Computed values

RhAl (space group Pm-3m), randomly placed Rh vacancies, 2.8 per 100 lattice sites, or 6% of the Rh sites / GGA-PBEsol / typical nearest-neighbor distance d(Rh–Rh) 2.95 Å / typical separation of Rh from its nearest Al neighbour 2.56 Å / typical nearest-neighbor distance d(Al–Al) 2.95 Å
amorphous phase of Rh20Al80, structure obtained by quenching the liquid / GGA-PBEsol (remark: a learned potential made the glass) / typical Rh–Rh NN distance 3.36 Å / typical Rh-to-nearest-Al distance 2.46 Å / typical Al–Al NN distance 2.66 Å
RhSi (space group Pnma), antisite disorder, long-range order parameter 0.76, where 1 is ordered and 0 random / GGA-PBEsol (remark: the lattice partly rebuilt itself on relaxing; a cell changed shape, which a film might not allow) / typical nearest-neighbor distance d(Rh–Rh) 2.78 Å / typical separation of Rh from its nearest Si neighbour 2.35 Å / typical nearest-neighbor distance d(Si–Si) 2.61 Å